Computed values

r2SCAN meta-GGA predicts that CsNbWO6 (space group P212121, No. 19) has a high-frequency dielectric constant of 4.65, a lowest optic-mode frequency ω_opt,min of 19 cm^-1, a maximum phonon frequency ω_max at Γ (with NAC) of 969 cm^-1 and a spectral width with ε′ < 0 between 770 and 1250 cm⁻¹ of 59 cm^-1.
r2SCAN meta-GGA predicts that Zr2VO5(PO4) (space group Aem2, No. 39) has a high-frequency dielectric constant of 3.73, a lowest optic-mode frequency ω_opt,min of 40 cm^-1, a maximum phonon frequency ω_max at Γ (with NAC) of 1279 cm^-1, a maximum refractive index n over all polarization directions of 2.01 and a maximum principal value of the zirconium Born effective charge tensor of 7.24 e.
r2SCAN meta-GGA gives Tl2SnAs2Se6 (space group P-3, No. 147) a high-frequency dielectric constant of 10.07.
r2SCAN meta-GGA predicts that NaYMgSb2 (space group P3m1, No. 156) has a high-frequency dielectric constant of 11.25.
r2SCAN meta-GGA gives LiLuO2 (space group I41/amd, No. 141) a high-frequency dielectric constant of 3.65, a lowest optic-mode frequency ω_opt,min of 76 cm^-1, a maximum phonon frequency ω_max at Γ (with NAC) of 682 cm^-1 and a frequency of Li vibrating in phase with its periodic images of 297 cm^-1.
r2SCAN meta-GGA gives vanadium dioxyfluoride (space group Cc, No. 9) a high-frequency dielectric constant of 5.15.
r2SCAN meta-GGA predicts that NaInGe2O6 (space group C2/c, No. 15) has a high-frequency dielectric constant of 3.27, a lowest optic-mode frequency ω_opt,min of 84 cm^-1, a maximum phonon frequency ω_max at Γ (with NAC) of 917 cm^-1 and a reciprocal effective permittivity for polarons (1/ε∞ − 1/ε0) of 0.187.
r2SCAN meta-GGA gives Cs2Cd2W3O12 (space group R3, No. 146) a high-frequency dielectric constant of 2.44, a lowest optical phonon frequency ω_opt(Γ) of 5 cm^-1 and a maximum phonon frequency ω_max at Γ (with NAC) of 1002 cm^-1.
r2SCAN meta-GGA gives NaNbMoO6 (space group R3, No. 146) a high-frequency dielectric constant of 5.10, a lowest optical phonon frequency ω_opt(Γ) of 85 cm^-1, a maximum phonon frequency ω_max at Γ (with NAC) of 970 cm^-1 and an average polar-mode frequency ⟨ω⟩ of 139 cm^-1.
r2SCAN meta-GGA gives KYHgTe3 (space group Cmcm, No. 63) a high-frequency dielectric constant of 7.22.
r2SCAN meta-GGA gives Li2PdF4 (space group P-1, No. 2) a high-frequency dielectric constant of 2.34, a lowest optical phonon frequency ω_opt(Γ) of 146 cm^-1, a maximum phonon frequency ω_max at Γ (with NAC) of 635 cm^-1, a total hyperbolic bandwidth of 325 cm^-1 and a lowest polar phonon frequency of 247 cm^-1.
r2SCAN meta-GGA gives Cs3CaF5 (space group Immm, No. 71) a high-frequency dielectric constant of 2.23, a lowest optic-mode frequency ω_opt,min of 30 cm^-1 and a phonon ω_max of 457 cm^-1.